Simulation summary

* rutile titania, substitutional Pd impurity at the Ti site, charge -1, spin 1/2, about D2h symmetry, nucleus: Pd with 6 O at 2.02 to 2.11 Å, part of the defect and with the most spin: DD-PBE0 on HSE06 geometries (remark: transition-metal guests' couplings missed their lab check; the orbital term is left out, and may be large) anisotropic hyperfine parameter b for ¹⁰⁵Pd (A∥ = a + 2b) -34.9 MHz